short-circuited Mo(110)/Pca2_1-HfO2(001)/Mo(110) heterostructure, 8 cation planes thick, bcc Mo strained to fit the film, abrupt single-domain model, polarization counted from cubic fluorite, with 1/2 O removed for each outermost cation at its top interface, at the top electrode
functional: LDA on r2SCAN+rVV10 geometries
remark: the same calculation in r2SCAN+rVV10 missed its lab check; includes any change in the interface's bonding
n-type SBH difference between polarization states (away from minus toward the electrode): 0.61 eV

a shorted capacitor of polar (Pca21) Hf0.5Zr0.5O2 (001) between RuAl(110) electrodes, 8 cation planes thick, ordered alloy, CsCl-type RuAl strained to fit the film, abrupt single-domain model, polarization counted from cubic fluorite, with 1/2 O added for each outermost cation at its top interface, at the bottom electrode
functional: spin-polarized r2SCAN+rVV10 on geometries relaxed without spin
remark: the same calculation in r2SCAN+rVV10 missed its lab check; includes any change in the interface's bonding
n-type SBH difference between polarization states (away from minus toward the electrode): -0.09 eV

a shorted capacitor of polar (Pca21) Hf0.5Zr0.5O2 (001) between Al(111) electrodes, 8 cation planes thick, ordered alloy, fcc Al strained to fit the film, abrupt single-domain model, polarization counted from cubic fluorite
functional: PBEsol on r2SCAN+rVV10 geometries
remark: the same calculation in r2SCAN+rVV10 missed its lab check; the electrode is strained by up to 6.9%; includes any change in the interface's bonding
n-type SBH difference between polarization states (away from minus toward the electrode): -0.18 eV

a shorted capacitor of polar (Pca21) Hf0.5Zr0.5O2 (001) between W(110) electrodes, 8 cation planes thick, ordered alloy, bcc W strained to fit the film, abrupt single-domain model, polarization counted from cubic fluorite, with Ru in place of the metal of the electrode's first plane at its top interface, at the bottom electrode
functional: PBEsol with a finer k-mesh on r2SCAN+rVV10 geometries
remark: the same calculation in r2SCAN+rVV10 missed its lab check; an electrode reconstructed; includes any change in the interface's bonding
n-type SBH difference between polarization states (away from minus toward the electrode): -0.39 eV

wurtzite-phase Ga0.67Sc0.33N(0001) layer between two copper (111) contacts held at the same potential, 8 cation planes thick, ordered alloy with zigzag chains of the rarer cation, fcc Cu strained to fit the film, abrupt single-domain model
functional: RPBE on r2SCAN+rVV10 geometries
remark: the same calculation in r2SCAN+rVV10 missed its lab check; includes any change in the interface's bonding
n-type SBH difference between polarization states (away from minus toward the electrode): -0.02 eV

ferroelectric Pca2_1 Hf0.5Zr0.5O2(001) film sandwiched between Ta-terminated TaN(111) electrodes under short-circuit conditions, 8 cation planes thick, ordered alloy, rock-salt TaN strained to fit the film, abrupt single-domain model, polarization counted from cubic fluorite, with 1/2 F added for each outermost cation at its top interface, at the top electrode
functional: RPBE on r2SCAN+rVV10 geometries
remark: the same calculation in r2SCAN+rVV10 missed its lab check; an electrode reconstructed; includes any change in the interface's bonding
n-type SBH difference between polarization states (away from minus toward the electrode): 0.45 eV

a shorted capacitor of polar (Pca21) HfO2 (001) between W(110) electrodes, 8 cation planes thick, bcc W strained to fit the film, abrupt single-domain model, polarization counted from cubic fluorite, with 1/2 N added for each outermost cation at its top interface, at the top electrode
functional: LDA on r2SCAN+rVV10 geometries
remark: the same calculation in r2SCAN+rVV10 missed its lab check; includes any change in the interface's bonding
n-type SBH difference between polarization states (away from minus toward the electrode): -0.04 eV

ferroelectric Pca2_1 HfO2(001) film sandwiched between Ti-terminated TiN(111) electrodes under short-circuit conditions, 8 cation planes thick, rock-salt TiN strained to fit the film, abrupt single-domain model, polarization counted from cubic fluorite, with 1/2 O added and 1/2 H added for each outermost cation at its top interface, at the bottom electrode
functional: PBEsol with a finer k-mesh on r2SCAN+rVV10 geometries
remark: the same calculation in r2SCAN+rVV10 missed its lab check; includes any change in the interface's bonding
n-type SBH difference between polarization states (away from minus toward the electrode): -0.16 eV

ferroelectric Pca2_1 Hf0.5Zr0.5O2(001) film sandwiched between Mo-terminated MoN(0001) electrodes under short-circuit conditions, 8 cation planes thick, ordered alloy, NiAs-type MoN strained to fit the film, abrupt single-domain model, polarization counted from cubic fluorite
functional: r2SCAN+rVV10
remark: this method missed its lab check; the electrode is strained by up to 8.1%; includes any change in the interface's bonding
n-type SBH difference between polarization states (away from minus toward the electrode): -0.96 eV
screening length λ_eff: -0.064 Å

wurtzite-phase Al0.86B0.14N(0001) layer between two platinum (111) contacts held at the same potential, 8 cation planes thick, ordered alloy with zigzag chains of the rarer cation, fcc Pt strained to fit the film, abrupt single-domain model
functional: TASK on r2SCAN+rVV10 geometries
remark: the same calculation in r2SCAN+rVV10 missed its lab check; an electrode reconstructed; includes any change in the interface's bonding
n-type SBH difference between polarization states (away from minus toward the electrode): 0.04 eV

ferroelectric Pca2_1 ZrO2(001) film sandwiched between Ti-terminated TiN(111) electrodes under short-circuit conditions, 8 cation planes thick, rock-salt TiN strained to fit the film, abrupt single-domain model, polarization counted from cubic fluorite, with 1/2 O removed and 1/2 F added for each outermost cation at its top interface, at the bottom electrode
functional: r2SCAN+rVV10
remark: this method missed its lab check; a band edge is near the Fermi level in r2SCAN+rVV10, so carriers may spill into the film; electrons in the film probably pin an interface's barrier; includes any change in the interface's bonding
n-type SBH difference between polarization states (away from minus toward the electrode): 0.63 eV

short-circuited Ta(110)/Pca2_1-Hf0.5Zr0.5O2(001)/Ta(110) heterostructure, 8 cation planes thick, ordered alloy, bcc Ta strained to fit the film, abrupt single-domain model, polarization counted from cubic fluorite
functional: PBEsol with a finer k-mesh on r2SCAN+rVV10 geometries
remark: the same calculation in r2SCAN+rVV10 missed its lab check; includes any change in the interface's bonding
n-type SBH difference between polarization states (away from minus toward the electrode): -0.53 eV